Computed values

We ran r2SCAN with HSE06's shift on amorphous Ge47Te19S18Se16 (remark: a learned potential made the glass; this method failed a lab check: Tauc gap, between like materials) and found that its calculated Tauc gap is 0.705 eV.

We ran r²SCAN on Fe62B19Co19 glass (remark: a learned potential made the glass) and found that its vibrational specific heat (harmonic, T = 500 K) is 0.492 J g⁻¹ K⁻¹ and its vibrational specific heat (harmonic, T = 600 K) is 0.500 J g⁻¹ K⁻¹.

When HfO2–Sc2O3 glass (66.7 mol% HfO2, 33.3 mol% Sc2O3) is calculated with r2SCAN+rVV10 (remark: a learned potential made the glass; this method failed its lab check; its conductivities tend to be low), the κ_AF at 600 K is 1.08 W/(m·K).

When Te62As25Ge7Sb6 glass is calculated with r2SCAN with HSE06's shift (remark: a learned potential made the glass; this method failed a lab check: Tauc gap, between like materials), the calculated Tauc gap is 0.611 eV.

When a Si dopant on a Hf site (Si_Hf) in Hf18.18La18.18O63.64 glass (averaged over sites) is calculated with HSE06 (remark: this method failed its lab check; a learned potential made the glass; the carrier often lies away from the defect), the (1+/0) donor level above the valence band is 0.74 eV, the (1+/0) donor level below the conduction band is 4.59 eV, the (0/1-) acceptor level above the valence band is 4.64 eV, the (0/1-) acceptor level below the conduction band is 0.69 eV, the (1-/2-) double acceptor level above the valence band is 4.36 eV and the (1-/2-) double acceptor level below the conduction band is 0.97 eV.

When Ta2O5–SrO glass (51.5 mol% Ta2O5, 48.5 mol% SrO) is calculated with r²SCAN (remark: a learned potential made the glass), the static k value is 17.000.

We ran r2SCAN+rVV10 on SiO0.63N0.91 glass (remark: a learned potential made the glass; this method failed its lab check; its conductivities tend to be low) and found that its κ_AF at 100 K is 0.457 W/(m·K), its κ_AF at 150 K is 0.719 W/(m·K), its κ_AF at 200 K is 0.920 W/(m·K), its κ_AF at 250 K is 1.07 W/(m·K), its κ_AF at 400 K is 1.34 W/(m·K) and its κ_AF at 500 K is 1.44 W/(m·K).

When amorphous Sb53As10Te30S7 is calculated with r2SCAN with HSE06's shift (remark: a learned potential made the glass), the refractive index n at λ = 1550 nm is 5.374.